When tetragonal Al2PtIr in P4/mmm is calculated with LDA, the electronic density of states near the Fermi level (within about 0.2 eV) is 0.242 states/eV per atom and the mean carrier speed at the Fermi energy is 8.576 10⁵ m/s.
We ran GGA-PBE on a (100)-oriented tetragonal Ba122 surface (film thickness 11.7 Å) (remark: doubtful) and found that its electronic density of states near the Fermi level (within about 0.2 eV) is 1.123 states/eV per atom.